Calculated properties

According to PBE0-D3(BJ)/SMD//B3LYP-D4, the NH₃-assisted aqueous-phase reaction Ge(GeH₃)₂(OH)-GeH₃ + H2O (Ge–Ge cleavage, Ge cluster model) (3 additional explicit H₂O, etchant at 1 mol L⁻¹, associative reaction path) (remark: this method missed its lab check; the change with temperature is unreliable; ωB97M-V's barriers for Ge and SiGe are far above those from measured etch rates) has a log10 of the Eyring rate per bond in s⁻¹ (80 °C, 1 mol/L of etchant) of -4.9.
At the ωB97M-V/C-PCM//B3LYP-D4 level, hydrolysis of Si(OSiH₃)F₂–OSiH₃ (a cluster mimicking SiO₂) at the Si–O bond promoted by H₃PO₄(aq) (3 additional explicit H₂O, etchant at 1 mol L⁻¹, associative reaction path) (remark: this method missed its lab check; the change with temperature is unreliable) shows a log10 of the Eyring rate per bond in s⁻¹ (80 °C, 1 mol/L of etchant) of 2.3 and a log10 of the Eyring rate per bond in s⁻¹ (160 °C, 1 mol/L of etchant) of 2.1.
At the ωB97M-V/C-PCM//B3LYP-D4 level, cleavage of Hf-O in Hf(OH)₃-OZr(OH)₃ (cluster model for doped/mixed HfO₂) by HF, in water (3 extra explicit H2O, [etchant] = 1 M, incoming ligand coordinates to the metal first) (remark: this method missed its lab check; the change with temperature is unreliable; the metal has fewer neighbors than in many solids, so may react far more easily than its film; the metal may hold too few waters; ωB97M-V's barriers on metals are below measured ones; forms with a further bridge, which can be much lower, were left out) shows a log10 of the Eyring rate per bond in s⁻¹ (80 °C, 1 mol/L of etchant) of 3.6.
At the ωB97M-V/SMD//B3LYP-D4 level, the oxidation of the Ga–P bond in the GaP cluster model GaCl₂(H₂O)-PH₂ by H₂O₂ in aqueous solution (microsolvated by 3 additional H2O, c(etchant) = 1 mol/L, oxidation in multiple steps) (remark: this method missed its lab check; B3LYP-D4 and ωB97M-V disagree, so the saddle may be misplaced; probably too high, as this functional overestimates saddles with a long O-O bond; the metal has fewer neighbors than in many solids, so may react far more easily than its film; the metal may hold too few waters; ωB97M-V's barriers on metals are below measured ones) shows a log10 of the Eyring rate per bond in s⁻¹ (25 °C, 1 mol/L of etchant) of -4.9.